HSE06 hybrid DFT gives the (110) surface of La4AgAl (space group P4/mmm) (8.2 Å film) (remark: doubtful: it includes the strain energy of another functional's geometry) a surface energy of 0.72 J/m2.
HSE06 hybrid DFT predicts that Al substituting for Si (3-fold site) in Sc2FeSi2 (space group C2/m) (1 in 12) has a density of states within about 0.4 eV of the Fermi level of 0.342 states/eV per atom.
DFT (PBEsol) predicts that monoclinic Hf4CaSr3O12 (space group Pm, #6) has a calculated widest gap near the Fermi level of 4.203 eV and a calculated gap between filled and empty levels of 4.203 eV.
HSE06 hybrid DFT gives monoclinic Nb2Ti2C3 (space group C2/m, #12) a density of states within about 0.2 eV of the Fermi level of 0.278 states/eV per atom.